DFT results

P42/nmc tetragonal Hf$_{0.5}$Zr$_{0.5}$O$_2$:(Gd,F), Gd on 12.5% of cation sites, F on 6.25% of anion sites (fully relaxed Hf$_{14}$Zr$_{14}$Gd$_4$O$_{60}$F$_4$ supercell, one special quasi-random structure) was studied in LDA (remark: not checked against measurements), where its mean electronic dielectric constant equals 5.17.

Within rev-vdW-DF2//r2SCAN+rVV10, the etch step (*Si)2(*SiI)SiI + H2O(g) → (*Si)2SiI(OH) + *SiHI (H2O breaking the Si-Si dimer bond) on Si(100)-(2×1):I with one I per dimer atom (1.18 nm² supercell) (remark: not checked against measurements; includes the strain of a crowded layer) is found to have an adsorption energy E$_{ads}$ before reaction (negative = exothermic) of -0.16 eV and a relative energy of the product (separated reactants = 0) of 0.63 eV.

Within rev-vdW-DF2, Ru(Me-amd)2(CO)2 adsorbed on Ru(10-15) precovered with 5.9 NH per nm² (1.69 nm² cell, Me-amd: N,N'-dimethylacetamidinate) (remark: this method missed its lab check on clean surfaces; the layer rearranges into a higher form than its reference, and a lower one may exist; the search may have missed a lower arrangement of the layer) is found to have an energy of adsorption (negative = exothermic) of -2.89 eV.

Within PBEsol ΔSCF on r2SCAN geometries, the B$_{\mathrm{Ga}}$–Zn$_{\mathrm{Ga}}$ pair in hexagonal gallium(III) nitride (charge -1, atom: Zn with 4 N at 2.01 to 2.08 Å, part of the defect) (remark: such values missed their lab check, which had only other elements) is found to have a Zn 2p binding energy minus that of zinc substituting for gallium in charge state -1 of 0.13 eV.